DFT results

r2SCAN+rVV10 with HSE06 band edges run on antimonselite (Sb2Se3), interstitial Ag, at the chemical-potential limit giving the lowest formation energy, Δμ(Ag) = 0 eV (elemental reference) (remark: a lower state may be missing; not checked against measurements) finished: ΔE_f(q = +3) with the Fermi energy at the VBM = -0.63 eV, ΔE_f(q = +2) with the Fermi energy at the VBM = -0.05 eV, ΔE_f(q = +1) with the Fermi energy at the VBM = -0.17 eV, ΔE_f(q = 0) with the Fermi energy at the VBM = 1.11 eV, ΔE_f(q = -1) with the Fermi energy at the VBM = 1.98 eV, defect formation energy E^f for a mid-gap Fermi level = 0.53 eV
HSE06-D3(BJ)//r2SCAN+rVV10 run on monoclinic ZrO2 (001) surface without adsorbates, etch step *ZrCl + HCl(g) → *ZrCl-Cl + H (on 1 O), where Cl is shared with Zr (HCl splitting its H-Cl bond; once the site has reacted with 1 HCl), simulation cell of 1.07 nm² (remark: the surface is metastable, as it has a lower form) finished: calculated E_gap (thin slab, incl. surface states, before reaction) = 4.99 eV, highest occupied level of the slab relative to the vacuum level before reaction = -8.06 eV, slab LUMO energy vs. vacuum before the reaction step = -3.07 eV, calculated bandgap of the thin slab with surface states in the adsorbed-product configuration = 4.74 eV
BEEF-vdW on rev-vdW-DF2 geometries run on Rh(111) (clean surface), ordered monolayer of the alkyne C14H26 (R-C≡CH → RCC* + ½ H2, R = dodecyl), packing density 4.6 molecules/nm², 2 per supercell (remark: not checked against measurements) finished: reaction energy per molecule relative to the uncoated surface and gas-phase molecules (negative = favorable) = -2.22 eV, surface work function prior to functionalisation = 5.36 eV
RPBE ΔSCF on r2SCAN+rVV10 geometries run on pristine TiN(100), surface Ti atom (bonded to 5 N and H, and to B of the adsorbate; 0.1 Å below the adsorbate-free surface's top heavy atom) beside the adsorbed product of the step BH3 → BH2* + H*, surface coverage 0.86 nm⁻² (remark: its lab check passed, but had no case like this; the product may have lower forms) finished: Ti 2p3/2 CLS relative to the substrate component = 0.11 eV